Simulation summary

When Ga on As's site near the interface of pseudomorphic Al0.25Ga0.75As on GaAs(001) (z = 4.9 Å into Al$_{0.25}$Ga$_{0.75}$As, with z = 0 at interface 1, site surrounded by 1 Al and 3 Ga nearest neighbours) is calculated with r2SCAN meta-GGA (remark: one site in one model; the same calculation in HSE06 missed its lab check), the transition level above valence band of GaAs (0/-1) is 0.19 eV and the transition level above valence band of GaAs (-1/-2) is 0.55 eV.